First-principles data

DFT (PBE) predicts that Pd (space group Fm-3m) (remark: doubtful) has a ΔE vs. HCP of -36.71 meV/atom.

PBE0@PBE gives ordered Ge0.125Si0.875C (space group P3m1) (under uniaxial strain of -1% in the [0001] direction) a calculated smallest direct gap of 5.054 eV.

vdW-DF2 gives CdI2-type HfSe2 (+1% equibiaxial strain in (0001)) (remark: without LO-TO splitting) a highest phonon wavenumber at q = 0 (without LO–TO splitting) of 191 cm-1.

DFT (PBE) gives intermetallic Au5Bi (space group R32) (under uniaxial strain of +0.8% in the [1-100] direction) a density of states N(E) averaged over approximately EF ± 0.2 eV of 0.256 states/eV per atom, an elastic strain energy of -0.011 meV/atom and a uniaxial stress σ (positive in tension) of -0.046 GPa.